According to optB88-vdW//rev-vdW-DF2, *CH3CH2I → *CH2CH2I + *H on Ir(111) predosed with chlorine to 7.8 atoms nm⁻² (simulation cell of 1.03 nm² in the surface plane) (remark: the same calculation in rev-vdW-DF2 missed its lab check on clean surfaces' barriers; the barrier may be too high, as the path starts above the reactants' lowest state; the layer rearranges into a higher form than its reference, and a lower one may exist; the search may have missed a lower arrangement of the layer) has an activation energy from the adsorbed reactant of 1.29 eV, an activation barrier for the back reaction starting from separately adsorbed products of 0.26 eV, a transition-state energy relative to the gas-phase reactant of 0.76 eV and a transition-state energy relative to that on the clean surface, both referenced to the gas phase of 1.65 eV.

According to r2SCAN meta-GGA, an O atom (bonded to 4 Zn; 3.56 Å from the defect) at an O vacancy (charge 0; the missing O was bonded to 2 In and 2 Zn; nearest metals In at 1.5 Å, Zn at 2.0 Å, In at 2.5 Å, Zn at 2.5 Å and Zn at 3.3 Å) in amorphous In-Zn oxide (In:Zn = 1:5) (remark: not checked against measurements; a learned potential made the glass; includes a lasting rearrangement of the glass; with the core hole its sign may differ) has an initial-state O 1s binding energy relative to the average for oxygen in the defect-free film of -0.56 eV and an initial-state O 1s core-level binding energy shift relative to the same atom in the defect-free structure of 0.03 eV.

At the r2SCAN ΔSCF on r2SCAN+rVV10 geometries level, a Mg atom (bonded to 7 C, and to N of the surface) of intact adsorbed MgCp2 on distorted, bare (100) slab of cubic TaN (0.65 nm⁻² coverage) (remark: not checked against measurements; the thin slab distorts; the surface is metastable, as it has a lower form; partly dissociated, with a bond stretched by over 18%; the slab is probably too thin, so it may be 0.4 eV off) shows a core-level Mg 2p3/2 binding-energy shift (relative to Mg bonded to 10 C in gaseous MgCp2, after adding the adsorbate-free surface's work function) of -1.81 eV, an initial-state part of the Mg 2p3/2 shift (relative to Mg bonded to 10 C in gaseous MgCp2, after adding the adsorbate-free surface's work function) of 0.25 eV and a final-state (screening) part of the Mg 2p3/2 shift (relative to Mg bonded to 10 C in gaseous MgCp2, after adding the adsorbate-free surface's work function) of -2.06 eV.

At the rev-vdW-DF2 level, an ordered monolayer of the phosphonic acid C10H6F17O3P (R-PO(OH)2 → RPO3H* + H*, R = 1H,1H,2H,2H-perfluorodecyl, H* on a surface anion) on clean alpha-Al2O3 (1-102) (surface density 2.05 molecules per nm², 1 in each cell) (remark: this kind of calculation missed its lab check; such tilts were far too large) shows a chain tilt with respect to the substrate normal of 61 °.

According to BEEF-vdW on rev-vdW-DF2 geometries, an ordered monolayer of the phosphonic acid C7H9O3P (R-PO(OH)2 → RPO3H* + ½ H2, R = benzyl) on Co(0001) (clean surface) (surface density 4.76 molecules per nm², 2 in each cell) (remark: this kind of calculation missed its lab check; such changes were mostly too negative) has a work function change upon coating of -1.37 eV.

At the r2SCAN+rVV10 with HSE06 band edges level, Bi on As's site in Al2SbAs in P-4m2 (an ordered alloy, in the growth that favours it most, with chemical potentials relative to the elements of 0 eV for Bi and -1.22 eV for As) (remark: the defect may not keep this charge in a larger cell; not checked against measurements) shows an E_form at the VBM (q = +2) of 0.95 eV and an E_form at the VBM (q = +1) of 0.37 eV.

At the PBEsol ΔSCF on HSE06 geometries level, an N atom (bonded to 4 Ga at 1.93 to 1.97 Å; 3.2 Å from the defect's centre; 5.9 Å into the GaN from the interface at the N face (000-1) of GaN) at an N vacancy (charge -1; 6.0 Å into the GaN from the interface at the N face (000-1) of GaN) in a stack of Si3N4 on polar GaN surfaces (remark: atoms' shifts narrowly missed their lab check; one small model of the interface) shows a N 1s binding energy minus its average over interior sites of the GaN without the defect of -0.52 eV, a N 1s ΔBE (initial-state part, ref. mean BE inside GaN without the defect) of -0.42 eV and a total N 1s BE shift minus its initial-state part (ref. mean line inside defect-free GaN) of -0.10 eV.

At the HISS level, interstitial hydrogen close to the interface of amorphous Al2O3 with the (001) face of In2O3 in the bixbyite structure (depth 2.3 Å in bixbyite In2O3 (from interface 1), 1 O neighbours at q = +1, 2 In neighbours at q = -1) (remark: one site in one model; one charge is only metastable; its depth differs with its charge; the same calculation in HSE06 missed its lab check) shows an ε(+1/-1) relative to the valence band maximum of bixbyite In2O3 of 4.12 eV.

At the HSE06 hybrid DFT level, an O atom (bonded to 3 Al at 1.77 to 1.84 Å; 3.4 Å from the defect's centre; 4.7 Å into the amorphous Al2O3 from the other interface) at an O vacancy (charge +2; 5.1 Å into the amorphous Al2O3 from the interface) in a stack of amorphous HfO2 on amorphous Al2O3 (remark: one small model of the interface; includes a wider rearrangement of the stack) shows a ground-state intrinsic atomic orbital charge q_IAO of O of -0.89 e.

At the transition-state theory with Eckart tunneling on ωB97M-V//ωB97X-D3(BJ) level, the gas-phase protolysis Pt(CH3)2CpF + HF → Pt(CH3)CpF2 + CH4 (remark: this method missed its lab check on rates; part of the path wasn't followed, so the barrier may be higher) shows a log10 of the fraction of collisions leading to reaction at 100 °C (high-pressure limit) of -25.4, a log10 of the fraction of collisions leading to reaction at 200 °C (high-pressure limit) of -20.9, a log10 of the fraction of collisions leading to reaction at 300 °C (high-pressure limit) of -17.8 and a log10 of the fraction of collisions leading to reaction at 400 °C (high-pressure limit) of -15.7.

At the ωB97M-V//ωB97X-D3(BJ) level, the gas-phase dissociation MnCp(CO)(PH3)⁺ → Mn(CO)(PH3)⁺ + Cp (remark: not checked against measurements; a ground state's spin is unsure) shows a dissociation energy at 0 K of 3.33 eV.

At the HSE06-D3(BJ)//r2SCAN+rVV10 with a ωB97M-V cluster correction level, the reaction OH* + NH3 → NH2* + H2O (surface group's replacement) on hydroxylated α-cristobalite SiO2(101) (single silanols, 4.9 OH/nm²) (periodic cell with a 1.63 nm² cross section) (remark: not checked against measurements; a higher saddle may lie on the way) shows a transition-state energy above the adsorbed reactants of 1.80 eV, an ETS relative to the separated reactants of 1.10 eV and a backward activation energy from the adsorbed product complex of 1.36 eV.

At the r2SCAN molecular dynamics level, one impact of a neutral 25 eV Xe atom on uncovered Mo(110) substrate (normal incidence, impact parameters 0.87 Å to top-layer Mo and 0.84 Å to Mo at depth 2.1 Å, slab at 0 K, depth measured from the topmost host atom, positive inward) (remark: one trajectory, not a mean) shows a rise in potential energy 60.9 fs into the simulation of 8.43 eV, a rise in potential energy 104.4 fs into the simulation of 14.26 eV, a rise in potential energy 187.6 fs into the simulation of 14.19 eV, a rise in potential energy 271.6 fs into the simulation of 7.44 eV, a rise in potential energy 349.6 fs into the simulation of 6.71 eV and a rise in potential energy 421.6 fs into the simulation of 6.34 eV.

According to r2SCAN+rVV10 on rev-vdW-DF2 geometries, an ordered monolayer of the phosphonic acid C4H11O3P (R-PO(OH)2 → RPO3* + H2, R = butyl) on Al(111) (clean surface) (surface density 3.63 molecules per nm², 1 in each cell) (remark: this kind of calculation missed its lab check; such changes were mostly too negative; a thicker slab binds a little more weakly) has a work function change upon coating of -1.22 eV.

According to HSE06 hybrid DFT, N on O's site next to Ti on Hf's site in HfZrO4 in Pc (an ordered alloy, in its lowest form at each charge) (remark: not checked against measurements) has an E_f(strained) − E_f(unstrained) for q = +1 at EF = E_VBM, hydrostatic ΔV/V0 = -1.5% of -29 meV, an E_f(strained) − E_f(unstrained) for q = +1 at EF = E_VBM, hydrostatic ΔV/V0 = +1.5% of 11 meV, a change in defect formation energy at -2% biaxial strain in the (001) plane for charge state +1, with the Fermi level at the VBM of -156 meV, a change in defect formation energy at +2% biaxial strain in the (001) plane for charge state +1, with the Fermi level at the VBM of 42 meV, a formation energy change ΔE_form at the VBM for defect charge +1 (uniaxial stress ∥ [100], -1% strain) of -48 meV and a formation energy change ΔE_form at the VBM for defect charge +1 (uniaxial stress ∥ [100], +1% strain) of 38 meV.

According to HSE06 on r2SCAN geometries, Be on In's site at the In core of the perfect 60° dislocation in InP in F-43m (Burgers vector 1/2⟨110⟩, line along ⟨110⟩, glide plane (111), core structure: glide set, with a 5/7 ring and a single period, one defect per 16.7 Å of line) (remark: the same calculation in r2SCAN missed its lab check in Si; includes the potential of a charged line, which depends on the cell) has a binding energy to the dislocation (positive = attractive) at a Fermi level 0.24 eV above the VBM of 1.14 eV and a binding energy to the dislocation (positive = attractive) at a Fermi level 1.2 eV above the VBM of 0.56 eV.

According to r2SCAN-D4/SMD//B3LYP-D4, the oxidation by aqueous peracetic acid plus HF of the Si-Si back bond of Si(OH)F-Si on an edge of an H-capped Si10 cluster ((100) model) (+3 explicit H2O, [preassociated etchant] = 1 M, stepwise oxidation) (remark: this method missed its lab check) has a Gibbs free energy of activation ΔG‡ at 25 °C for the greatest climb from the reactants or any previously reached minimum of 36.6 kJ mol⁻¹ and a log10 k (Eyring, per bond, k in s⁻¹, 25 °C, 1 M preassociated etchant) of 6.4.

According to r2SCAN+rVV10//rev-vdW-DF2, atomic H adsorbed on Al-terminated RuAl(100) precovered with 2.5 (EtCp) per nm² (1.61 nm² cell) (remark: the same calculation in rev-vdW-DF2 missed its lab check on clean surfaces; the layer rearranges into a higher form than its reference, and a lower one may exist; the search may have missed a lower arrangement of the layer) has a formation energy referenced to gas-phase H2 of 0.35 eV.

According to r2SCAN on HSE06 geometries, Ca on Zr's site next to Ti on Zr's site in monoclinic ZrO2 in P21/c (charge -1, spin 1/2, about C1 symmetry, nucleus: Ca with 7 O at 2.20 to 2.56 Å, part of the defect, 4.54 Å from the atom with the most spin) (remark: this charge is never the stable one; the isotropic part lacks core polarization) has an isotropic ⁴³Ca hyperfine coupling a of -3.55 MHz and an anisotropic ⁴³Ca hyperfine constant b (A∥ = a + 2b) of -0.83 MHz.

According to RPBE on r2SCAN+rVV10 geometries, the TiN/Al0.67Sc0.33N/TiN stack in short circuit ((0001)-oriented wurtzite film, Ti-terminated (111) electrodes) (8 cation planes thick, ordered alloy with zigzag chains of the rarer cation, rock-salt TiN strained to fit the film, abrupt single-domain model, with Sc in place of all the outermost cations at its top interface, polarized away from the top interface) (remark: not checked against measurements; the electrode is strained by up to 5.6%; carriers spilled into the film in r2SCAN+rVV10, so barriers and fields reflect a pinned band edge, not the interface) has an electron barrier shift ΔΦe at the upper interface (nonstoichiometric minus stoichiometric) of -1.20 eV.

At the r2SCAN meta-GGA level, C on N's site next to N on O's site in Si2N2O in Cmc21 (charge +2, C1 symmetry, local vibrational mode: the highest of 2, mainly a stretch of N-C) shows a kinetic energy distribution (KED) fraction for the C atom in the defect of 0.56, a kinetic energy distribution (KED) fraction for the N atom in the defect of 0.42 and a mode KE fraction on one Si (1.77 Å from defect N) of 0.02.

According to ωB97X-D3(BJ), the product complex of the vapor-phase ligand redistribution Pt(CH3)Cl(CO)2 + Al(CH3)3 → Pt(CH3)2(CO)2 + Al(CH3)2Cl (spin multiplicity 1) has a length of the Pt–Cl bond that is cleaved in the reaction of 3.56 Å, a Mayer bond index of the Pt-Cl bond that the reaction cleaves of 0.04, a length of the Al–C bond that is cleaved in the reaction of 3.50 Å, a Mayer bond index of the Al-C bond that the reaction cleaves of 0.03, a Pt-C bond distance (bond that forms during the reaction) of 2.07 Å and a Pt-C MBO (bond formed on reaction) of 0.92.

At the r2SCAN+rVV10 level, one Ne atom in amorphous-phase Al2SiO5 (remark: not checked against measurements; a learned potential made the glass; in some cells counted from a lower form of the glass) shows an energy barrier for diffusion along the easiest path through the glass (highest point minus lowest-energy site, median of 5 supercells) of 1.62 eV and a ZPE-corrected diffusion barrier (highest point on the lowest-barrier path through the glass, relative to the most stable site, median of 5 cells) of 1.63 eV.

According to r2SCAN+rVV10 with HSE06 band edges, Rh at the Zn position in TeZn (under the most favourable growth conditions for the dopant, Δμ_Rh = -0.35 eV and Δμ_Zn = -0.52 eV relative to the elemental phases) (remark: the defect may not keep this charge in a larger cell; not checked against measurements) has an E_form at the VBM (q = -3) of 8.20 eV.

According to r2SCAN+rVV10 on rescaled rev-vdW-DF2 geometries, bulkward diffusion of H at C54-phase TiSi2(131) (Si/Ti termination) (a < b < c setting, H coverage 1.4 nm⁻², inward, lowest-energy surface site → lowest-energy site ≤ 2.15 Å deep) (remark: not checked against measurements) has a zero-point-exclusive overall barrier height of 0.91 eV.

At the DFT (PBEsol) level, interstitial Zn in zinc-blende AlAs in F-43m (in the lowest form on its migration path) (remark: not checked against measurements) shows a trace of the relaxation volume tensor for q = +2, EF at the VBM of 12.7 Å^3 and a relaxation volume of the defect with charge +2, electron chemical potential at the CBM of 5.2 Å^3.

At the harmonic transition-state theory on optB88-vdW//rev-vdW-DF2 level, O3* → O2* + O* on Rh(111) at an hfac precoverage of 1.3 nm⁻² (1.57 nm² cell, hfac: hexafluoroacetylacetonate) (remark: the same calculation in rev-vdW-DF2 missed its lab check on clean surfaces' barriers; no saddle, as the path falls straight to the products; may be too fast, as any rise to the separated fragments isn't counted; a reactant or product has no intact minimum) shows a 300 °C reverse rate constant per site at unit coverages, log10(k/s⁻¹) of -7.7.

At the r2SCAN molecular dynamics level, one impact of a neutral 75 eV Ar atom on uncovered Ru(0001) substrate (normal incidence, aimed 0.1 Å from the center of the widest gap in the top layer, impact parameters 1.46 and 1.58 Å to two top-layer Ru atoms, slab temperature 0 K, depth measured from the topmost host atom (negative above it)) (remark: one trajectory, not a mean) shows a projectile nearest-neighbour distance after 0.7 fs of 4.14 Å, a projectile nearest-neighbour distance after 4.1 fs of 3.54 Å, a projectile nearest-neighbour distance after 7.5 fs of 2.96 Å, a projectile nearest-neighbour distance after 10.9 fs of 2.42 Å, a projectile nearest-neighbour distance after 14.4 fs of 1.94 Å and a projectile nearest-neighbour distance after 18.2 fs of 1.62 Å.

At the PBEsol ΔSCF on r2SCAN+rVV10 geometries level, a C atom (in C3H9Si; bonded to 3 H and Si; one of 3 alike) of reacted SiMe3Cl (split into C3H9Si (on O) and Cl (on W)) on p(2×1)-O/W(110) (0.5 ML, threefold hollow) (0.88 nm⁻² coverage) (remark: not checked against measurements; other products may be lower) shows a C 1s core-level shift relative to C bonded to 3 H and Si in gas-phase SiMe3Cl (adsorbate-free surface's work function added) of -0.92 eV.

According to ωB97X-D3(BJ), RuClF4 + HCl → RuCl2F3 + HF (gas-phase protonolysis) has an entropy of activation ΔS‡ at 298 K and 1 bar for the quartet path, measured from the separated reactants of -146.0 J/(mol K) and a zero-point contribution to the activation enthalpy from separated reactants, quartet path of 1.2 kJ mol⁻¹.

At the HISS level, a Ge vacancy near the interface of SiO2 on Si0.75Ge0.25(110) strained to Si (2.8 Å into the Si0.75Ge0.25 from interface 1, at a site bonded to 4 Si, Fermi level at the VBM of Si0.75Ge0.25, against Ge) (remark: one site in one model; a nearby site is lower; a lower state of another sort isn't counted; not checked against measurements) shows a formation energy of the defect with charge q = +1 of 4.73 eV and a formation energy of the defect with charge q = -2 of 6.41 eV.

At the r2SCAN meta-GGA level, an O self-interstitial complexed with Si at the In position in c-In2O3 (charge +1, C1 symmetry, atom: the defect's O, with 1 O and 1 Si as neighbours) shows a largest wavenumber from the one-atom partial Hessian (rest of the lattice frozen) of 751 cm-1, an Einstein wavenumber along the intermediate principal axis (all other atoms fixed) of 510 cm-1 and an Einstein wavenumber along the softest principal axis (all other atoms fixed) of 269 cm-1.